DFT results

zircon-type YAsO4, point defect As_i by r²SCAN with HSE06 band edges => transition level (-/3-) above Ev 5.17 eV, transition level (-/3-) below Ec 0.94 eV